{"compound": "an extra Hf atom in amorphous Ni60Nb40", "system": "relaxed from the largest voids, mean over sites", "method": "PBEsol on r²SCAN geometries", "remark": "the same calculation in r2SCAN missed its lab check; a learned potential made the glass; single hops understate the barrier to diffusion", "minimum migration energy for one hop [eV]": 1.95}
{"compound": "interstitial In in amorphous Ni50Zr50", "system": "relaxed from the largest voids, mean over sites", "method": "r2SCAN", "remark": "this method missed its lab check; a learned potential made the glass; single hops understate the barrier to diffusion", "minimum migration energy for one hop [eV]": 1.26}
{"compound": "interstitial V in amorphous Ni60Nb40", "system": "relaxed from the largest voids, mean over sites", "method": "PBEsol on r²SCAN geometries", "remark": "the same calculation in r2SCAN missed its lab check; a learned potential made the glass; single hops understate the barrier to diffusion", "minimum migration energy for one hop [eV]": 1.24}
{"compound": "interstitial Li in amorphous TaC", "system": "relaxed from the largest voids, mean over sites", "method": "RPBE on r²SCAN geometries", "remark": "the same calculation in r2SCAN missed its lab check; a learned potential made the glass; the glass settled further at some sites; single hops understate the barrier to diffusion", "minimum migration energy for one hop [eV]": 1.60}
{"compound": "interstitial Re in amorphous Ru46W28N26", "system": "relaxed from the largest voids, mean over sites", "method": "PBEsol on r²SCAN geometries", "remark": "the same calculation in r2SCAN missed its lab check; a learned potential made the glass; single hops understate the barrier to diffusion", "minimum migration energy for one hop [eV]": 1.67}
{"compound": "interstitial B in amorphous Ta40W35Si25", "system": "relaxed from the largest voids, mean over sites", "method": "RPBE on r²SCAN geometries", "remark": "the same calculation in r2SCAN missed its lab check; a learned potential made the glass; the glass settled further at some sites; single hops understate the barrier to diffusion", "minimum migration energy for one hop [eV]": 0.86, "E_sol at the saddle point of the easiest hop, referenced to bulk B [eV]": 0.38}
{"compound": "interstitial Si in amorphous Zr41Si11N48", "system": "relaxed from the largest voids, mean over sites", "method": "PBEsol on r²SCAN geometries", "remark": "the same calculation in r2SCAN missed its lab check; a learned potential made the glass; the glass settled further at some sites; a lower path may be missing; single hops understate the barrier to diffusion", "minimum migration energy for one hop [eV]": 0.78, "E_sol at the saddle point of the easiest hop, referenced to bulk Si [eV]": 0.85}
{"compound": "an extra Y atom in amorphous Ru70Ta30", "system": "relaxed from the largest voids, mean over sites", "method": "PBEsol on r²SCAN geometries", "remark": "the same calculation in r2SCAN missed its lab check; a learned potential made the glass; single hops understate the barrier to diffusion", "minimum migration energy for one hop [eV]": 1.93}
{"compound": "interstitial Li in amorphous Hf41Si11N48", "system": "relaxed from the largest voids, mean over sites", "method": "r2SCAN", "remark": "this method missed its lab check; a learned potential made the glass; single hops understate the barrier to diffusion", "minimum migration energy for one hop [eV]": 1.34, "E_sol at the saddle point of the easiest hop, referenced to bulk Li [eV]": 0.90}
{"compound": "interstitial Zr in amorphous Ta40W35Si25", "system": "relaxed from the largest voids, mean over sites", "method": "RPBE on r²SCAN geometries", "remark": "the same calculation in r2SCAN missed its lab check; a learned potential made the glass; some hops don't start from their lowest state; other atoms move most in some hops; the glass settled further at some sites; single hops understate the barrier to diffusion", "minimum migration energy for one hop [eV]": 1.89, "E_sol at the saddle point of the easiest hop, referenced to bulk Zr [eV]": 3.15}
{"compound": "interstitial Au in amorphous Ni55W45", "system": "relaxed from the largest voids, mean over sites", "method": "r2SCAN", "remark": "this method missed its lab check; a learned potential made the glass; other atoms move most in some hops; single hops understate the barrier to diffusion", "minimum migration energy for one hop [eV]": 2.13}
{"compound": "interstitial Hf in amorphous Ir45Ta55", "system": "relaxed from the largest voids, mean over sites", "method": "r2SCAN", "remark": "this method missed its lab check; a learned potential made the glass; single hops understate the barrier to diffusion", "minimum migration energy for one hop [eV]": 1.54}
{"compound": "interstitial Ti in amorphous Ir45Ta55", "system": "relaxed from the largest voids, mean over sites", "method": "r2SCAN", "remark": "this method missed its lab check; a learned potential made the glass; single hops understate the barrier to diffusion", "minimum migration energy for one hop [eV]": 1.55}
{"compound": "an extra La atom in amorphous Ni55W45", "system": "relaxed from the largest voids, mean over sites", "method": "r2SCAN", "remark": "this method missed its lab check; a learned potential made the glass; single hops understate the barrier to diffusion", "minimum migration energy for one hop [eV]": 2.41}
{"compound": "interstitial K in amorphous Ta50C25N25", "system": "relaxed from the largest voids, mean over sites", "method": "r2SCAN", "remark": "this method missed its lab check; a learned potential made the glass; other atoms move most in some hops; single hops understate the barrier to diffusion", "minimum migration energy for one hop [eV]": 2.36, "E_sol at the saddle point of the easiest hop, referenced to bulk K [eV]": 5.77}
{"compound": "interstitial Zn in amorphous W39Si23N38", "system": "relaxed from the largest voids, mean over sites", "method": "PBEsol on r²SCAN geometries", "remark": "the same calculation in r2SCAN missed its lab check; a learned potential made the glass; the glass settled further at some sites; single hops understate the barrier to diffusion", "minimum migration energy for one hop [eV]": 1.40}